Computed values

## tetragonal BaZn₂GaSn (I4mm)
SevenNet-0 (machine-learned potential) results
remark: doubtful: it relaxed to a cell whose proportions differ from the given one's by over 8%
shear modulus (VRH average): 8.95 GPa
VRH-averaged elastic modulus E: 24.84 GPa
second-order elastic constant C11: 49.81 GPa
second-order elastic constant C12: 25.81 GPa
second-order elastic constant C13: 32.83 GPa
second-order elastic constant C33: 54.26 GPa

## hexagonal NaCuS (P6₃/mmc)
PET-OMat-S (machine-learned potential) results
shear modulus (VRH average): 23.88 GPa
VRH-averaged elastic modulus E: 61.25 GPa
second-order elastic constant C11: 133.6 GPa
second-order elastic constant C12: 63.48 GPa
second-order elastic constant C13: 18.72 GPa
second-order elastic constant C33: 42.35 GPa

## Ti2MoAu (Ama2)
PET-OMAD-S (machine-learned potential) results
shear modulus (VRH average): 70.75 GPa
VRH-averaged elastic modulus E: 186.3 GPa
VRH Poisson's ratio: 0.316
polycrystalline longitudinal elastic wave velocity v_l: 5.067 km/s
polycrystalline shear wave velocity: 2.626 km/s
Debye temperature (elastic): 349.3 K

## hexagonal ScW₂B₆ (P6/mmm)
DFT-PBEsol results
shear modulus (VRH average): 195.0 GPa
VRH-averaged elastic modulus E: 480.5 GPa
second-order elastic constant C11: 599.2 GPa
second-order elastic constant C12: 126.1 GPa
second-order elastic constant C13: 215.2 GPa
second-order elastic constant C33: 395.7 GPa

## trigonal Ta₃TiV₂C₆ (P3m1)
PET-OMAD-S (machine-learned potential) results
shear modulus (VRH average): 173.0 GPa
VRH-averaged elastic modulus E: 432.6 GPa
second-order elastic constant C11: 513.5 GPa
second-order elastic constant C12: 163.9 GPa
second-order elastic constant C13: 193.9 GPa
second-order elastic constant C33: 467.0 GPa

## tetragonal CsRb₄AgO₂Te (P4/mmm)
DFT-PBEsol results
shear modulus (VRH average): 9.34 GPa
VRH-averaged elastic modulus E: 24.48 GPa
second-order elastic constant C11: 37.46 GPa
second-order elastic constant C12: 9.54 GPa
second-order elastic constant C13: 13.47 GPa
second-order elastic constant C33: 48.26 GPa

## Cs4TeHI (I4mm)
PET-MAD-S 1.6+D3(BJ) (machine-learned potential) results
shear modulus (VRH average): 5.39 GPa
VRH-averaged elastic modulus E: 13.99 GPa
second-order elastic constant C11: 19.56 GPa
second-order elastic constant C12: 4.35 GPa
second-order elastic constant C13: 9.06 GPa
second-order elastic constant C33: 20.67 GPa

## rhombohedral Ge₂ScSbSe₅ (R3m)
r2SCAN+rVV10 results
shear modulus (VRH average): 17.05 GPa
VRH-averaged elastic modulus E: 43.48 GPa
second-order elastic constant C11: 82.38 GPa
second-order elastic constant C12: 32.20 GPa
second-order elastic constant C13: 19.10 GPa
second-order elastic constant C33: 29.42 GPa

## tetragonal Cs₄NaLi₃Se₄ (I4̄2m)
PET-OMAD-S+D3(BJ) (machine-learned potential) results
shear modulus (VRH average): 14.08 GPa
VRH-averaged elastic modulus E: 35.58 GPa
maximum zone-centre phonon frequency ω_max of the modelled cell: 343.3 cm-1
enthalpy of mixing ΔH_mix from the P4/nmm end members CsNaSe and CsLiSe: 11.55 meV atom⁻¹
VRH Poisson's ratio: 0.264
polycrystalline longitudinal elastic wave velocity v_l: 3.104 km/s

## Ge2AlGa3O8 (P1)
DFT-PBEsol results
shear modulus (VRH average): 24.31 GPa
VRH-averaged elastic modulus E: 62.23 GPa
maximum zone-centre phonon frequency ω_max of the modelled cell: 910.7 cm-1
enthalpy of mixing ΔH_mix from the Ama2 end members GeGa₂O₄ and GeAl₂O₄: 2.174 meV atom⁻¹
VRH Poisson's ratio: 0.280
polycrystalline longitudinal elastic wave velocity v_l: 4.349 km/s

## monoclinic NiIn₂S₄ (nickel thioindate) (C2/m)
rVV10 results
shear modulus (VRH average): 17.75 GPa
VRH-averaged elastic modulus E: 46.51 GPa
maximum zone-centre phonon frequency ω_max of the modelled cell: 342.8 cm-1
largest local spin magnetic moment μ_spin: 1.222 Bohr magnetons
VRH Poisson's ratio: 0.310

## tetragonal Ta₈Au (I4/mmm)
EAM (force field) results
shear modulus (VRH average): 60.97 GPa
VRH-averaged elastic modulus E: 164.1 GPa
second-order elastic constant C11: 236.1 GPa
second-order elastic constant C12: 150.1 GPa
second-order elastic constant C13: 146.9 GPa
second-order elastic constant C33: 233.6 GPa

## CaAg2SiTe4 (I-42m)
PET-OMat-S+D3(BJ) (machine-learned potential) results
remark: doubtful: it relaxed to a cell whose proportions differ from the given one's by over 8%
shear modulus (VRH average): 11.17 GPa
VRH-averaged elastic modulus E: 30.42 GPa
second-order elastic constant C11: 68.63 GPa
second-order elastic constant C12: 42.41 GPa
second-order elastic constant C13: 34.02 GPa
second-order elastic constant C33: 30.86 GPa

## titanium(IV) oxide(B) (C2/m)
DFT-r2SCAN results
shear modulus (VRH average): 68.02 GPa
VRH-averaged elastic modulus E: 183.3 GPa
VRH Poisson's ratio: 0.347
polycrystalline longitudinal elastic wave velocity v_l: 8.865 km/s
polycrystalline shear wave velocity: 4.288 km/s
lab value: TiO2 (phase not stated): shear modulus 112 GPa (298 K, isotropic average from single-crystal elastic constants), Young's modulus 293 GPa; TiO2 (rutile, P42/mnm): Poisson's ratio 0.28, longitudinal speed of sound 9.15 km/s (polycrystal), transverse speed of sound 5.04 km/s

## rhombohedral Ca₂Rh₃As (R3̄m)
PET-OMAD-S (machine-learned potential) results
shear modulus (VRH average): 49.46 GPa
VRH-averaged elastic modulus E: 130.8 GPa
second-order elastic constant C11: 203.4 GPa
second-order elastic constant C12: 74.58 GPa
second-order elastic constant C13: 83.32 GPa
second-order elastic constant C33: 215.4 GPa

## tetragonal TiCoAl (I4mm)
MACE-MPA-0 (machine-learned potential) results
shear modulus (VRH average): 52.76 GPa
VRH-averaged elastic modulus E: 140.1 GPa
second-order elastic constant C11: 212.5 GPa
second-order elastic constant C12: 102.9 GPa
second-order elastic constant C13: 111.6 GPa
second-order elastic constant C33: 153.7 GPa

## zinc-blende magnesium selenide (F4̄3m), P = 1.5 GPa
DFT (LDA) results
shear modulus (VRH average): 14.65 GPa
VRH-averaged elastic modulus E: 40.49 GPa
second-order elastic constant C11: 67.41 GPa
second-order elastic constant C12: 52.02 GPa
second-order elastic constant C44: 22.50 GPa

## In2GaAlSb3P (Cm)
SevenNet-l3i5 (machine-learned potential) results
shear modulus (VRH average): 19.20 GPa
VRH-averaged elastic modulus E: 50.33 GPa
maximum zone-centre phonon frequency ω_max of the modelled cell: 307.4 cm-1
VRH Poisson's ratio: 0.310
empirical Vickers hardness estimate: 2.900 GPa
polycrystalline longitudinal elastic wave velocity v_l: 3.781 km/s

## Ca3S2BrCl (Cm)
DFT-r2SCAN results
shear modulus (VRH average): 20.30 GPa
VRH-averaged elastic modulus E: 50.63 GPa
VRH Poisson's ratio: 0.247
polycrystalline longitudinal elastic wave velocity v_l: 4.830 km/s
polycrystalline shear wave velocity: 2.800 km/s

## hexagonal Sr₃ZnAl₃Si₂ (P6̄2m)
MACE-MPA-0 (machine-learned potential) results
shear modulus (VRH average): 27.69 GPa
VRH-averaged elastic modulus E: 69.97 GPa
second-order elastic constant C11: 76.11 GPa
second-order elastic constant C12: 36.08 GPa
second-order elastic constant C13: 30.42 GPa
second-order elastic constant C33: 99.53 GPa

## monoclinic ordered AlSe₀.₅S₀.₅ (P2/m)
PET-OMat-S+D3(BJ) (machine-learned potential) results
shear modulus (VRH average): 17.10 GPa
VRH-averaged elastic modulus E: 43.42 GPa
maximum zone-centre phonon frequency ω_max of the modelled cell: 474.1 cm-1
VRH Poisson's ratio: 0.269

## triclinic Cd₂Mg₃ZnS₂Se₄ (P1)
PET-MAD-S 1.6+D3(BJ) (machine-learned potential) results
shear modulus (VRH average): 18.97 GPa
VRH-averaged elastic modulus E: 51.10 GPa
maximum zone-centre phonon frequency ω_max of the modelled cell: 361.9 cm-1
enthalpy of mixing ΔH_mix from the Imm2 end members CdZn₂SSe₂ and CdMg₂SSe₂: 4.525 meV atom⁻¹
VRH Poisson's ratio: 0.347
polycrystalline longitudinal elastic wave velocity v_l: 4.421 km/s

## K4PdPtS4 (Cm)
DFT-PBEsol results
shear modulus (VRH average): 15.13 GPa
VRH-averaged elastic modulus E: 39.95 GPa
maximum zone-centre phonon frequency ω_max of the modelled cell: 352.2 cm-1
enthalpy of mixing ΔH_mix from the Cmc21 end members K₂PtS₂ and K₂PdS₂: 0.024 meV atom⁻¹
VRH Poisson's ratio: 0.320
polycrystalline longitudinal elastic wave velocity v_l: 3.782 km/s

## W2MoPt (P4/mmm)
PET-MAD-S 1.6 (machine-learned potential) results
shear modulus (VRH average): 88.78 GPa
VRH-averaged elastic modulus E: 239.3 GPa
second-order elastic constant C11: 330.5 GPa
second-order elastic constant C12: 231.0 GPa
second-order elastic constant C13: 224.5 GPa
second-order elastic constant C33: 337.3 GPa